tetragonal CHN (space group I4mm) by MS-PBEl => average electron effective mass 1.11 m_e
monoclinic Mg3Cd2HgTe6 (space group Cm, #8), [100] axis strained uniaxially by +1.5% by r2SCAN => average electron effective mass 0.14 m_e
tetragonal CdBe2HgTe4 (space group I-42m, #121) by TPSS => average electron effective mass 0.27 m_e
orthorhombic GaSBr (space group Amm2, #38) by rev-vdW-DF2 => average electron effective mass 0.27 m_e
Sr10N4SeS3 (space group P1) by HSE03 => average electron effective mass 0.30 m_e
monoclinic Zr2Ti2S7Se (space group Cm, #8) by r2SCAN (remark: doubtful: the gap is so narrow that the bands may be inverted) => average electron effective mass 0.49 m_e
trigonal InSnO3 (space group P-31m, #162) by PBEsol+D3 => average electron effective mass 0.19 m_e
Cd2Zn3S3Se2 (space group R3m) by r2SCAN => average electron effective mass 0.15 m_e